First-principles data

delafossite CuScO2 (R-3m), neutral Cu vacancy, 28-atom cell; DFT-PBE; mean outward NN displacement Δr around the defect: 0.059 angstrom; displacement d_max of the most displaced host atom: 0.094 angstrom
tetragonal BaTiO3 (P4mm), neutral O vacancy (next to 1 Ti), 30-atom cell; DFT-PBE; mean outward NN displacement Δr around the defect: 0.420 angstrom; displacement d_max of the most displaced host atom: 0.420 angstrom
1T-PtSe2 (P-3m1), neutral Se vacancy, 27-atom cell; PBE+D3(BJ); mean outward NN displacement Δr around the defect: 0.017 angstrom; displacement d_max of the most displaced host atom: 0.105 angstrom
AgCu3Br4 (P-42m, tetragonal), neutral vacant silver site, -2% biaxial epitaxial strain on (001) (ordered-phase indexing), 32-atom simulation cell; DFT-PBE; mean outward NN displacement Δr around the defect: -0.185 angstrom; displacement d_max of the most displaced host atom: 0.185 angstrom
AlGa2In2As5 (Cm, monoclinic), neutral aluminum on the indium site (site 2 of 2), 30-atom supercell; DFT-PBE; mean outward NN displacement Δr around the defect: -0.143 angstrom; displacement d_max of the most displaced host atom: 0.153 angstrom
ZnCdC4N4S4 (I-4, tetragonal), neutral vacant carbon site, 28-atom supercell; DFT-PBEsol; mean outward NN displacement Δr around the defect: -0.301 angstrom; displacement d_max of the most displaced host atom: 0.997 angstrom
Ti8C5 (R-3m, rhombohedral), neutral vacant titanium site (3-fold site), 26-atom supercell; DFT-r2SCAN; mean outward NN displacement Δr around the defect: 0.086 angstrom; displacement d_max of the most displaced host atom: 0.086 angstrom
wurtzite GaAs (P63mc, hexagonal), neutral vacant gallium site, 36-atom supercell; DFT-PBEsol; mean outward NN displacement Δr around the defect: -0.276 angstrom; displacement d_max of the most displaced host atom: 0.338 angstrom
Si5C3Ge2 (P3m1, trigonal), neutral silicon on the carbon site (site 1 of 3), 30-atom supercell; DFT-PBE; mean outward NN displacement Δr around the defect: 0.304 angstrom; displacement d_max of the most displaced host atom: 0.342 angstrom
InGaTe2 (Pm), neutral In vacancy (site 3 of 3), 24-atom cell; DFT-PBEsol; mean outward NN displacement Δr around the defect: -0.030 angstrom; displacement d_max of the most displaced host atom: 0.269 angstrom
Sn2ReMoS8 (Pmm2, orthorhombic), neutral tin on the sulfur site (next to 1 Mo and 2 Sn), 24-atom supercell; rev-vdW-DF2; mean outward NN displacement Δr around the defect: 0.104 angstrom; displacement d_max of the most displaced host atom: 1.124 angstrom
W2MoS6 (Cm), neutral W vacancy (site 1 of 2), 27-atom cell; PBE+D3(BJ); mean outward NN displacement Δr around the defect: -0.008 angstrom; displacement d_max of the most displaced host atom: 0.077 angstrom